With r²SCAN+U+rVV10, we obtain for RbScTiBr6 (C2/c) an electron effective mass of 28.00 electron masses.

With r²SCAN+rVV10, we obtain for C6H10N2S2 (C2/c) an electron effective mass of 5.70 electron masses.

With r2SCAN, we obtain for BaSi2-type BaGe2 an electron effective mass of 0.53 electron masses.

Calculations on Na3Sc3RuO8 (R-3m) with r2SCAN yield an electron effective mass of 15.00 electron masses.

With r²SCAN+rVV10, we obtain for C4H5N3 (C2/c) an electron effective mass of 3.80 electron masses.

Calculations on C7H16N2O (P2_12_12) with r²SCAN+rVV10 yield an electron effective mass of 1.30 electron masses.

Calculations on KNaTeO4 (P2_1/m) with r2SCAN yield an electron effective mass of 0.67 electron masses.

Calculations on KTl2TmCl6 (R-3) with r²SCAN+rVV10 yield an electron effective mass of 0.81 electron masses.

Calculations on LaGdCl3 (C2/m) with r²SCAN+rVV10 yield an electron effective mass of 4.80 electron masses.

Calculations on C6H4ClNO3 (P21/c) with r²SCAN+rVV10 yield an electron effective mass of 2.70 electron masses.

Calculations on MgV4O10 (P-1) with r²SCAN+U yield an electron effective mass of 12.00 electron masses.

Calculations on Cs2CdBr4 (P2_1/c) with r²SCAN+rVV10 yield an electron effective mass of 0.45 electron masses.